DFT results

formula & theory & remark & result \\
\hline
crystalline MoRu/ZrO2 interface, with 4.5 interfacial O atoms per nm² & r2SCAN & a learned potential made the glass; this method failed its lab check & effective work function 4.346 eV \\
largely disordered CaCu/HfO2 interface, with 2 interfacial O atoms per nm² & r2SCAN & a learned potential made the glass; this method failed its lab check & effective work function 3.373 eV \\
crystalline CuRh/HfO2 interface, with 7 interfacial O atoms per nm² & r2SCAN & a learned potential made the glass; this method failed its lab check & effective work function 6.001 eV \\
CoTi/SiO2 interface & r2SCAN & a learned potential made the glass & effective work function 3.731 eV; work function of the parted electrode 3.388 eV \\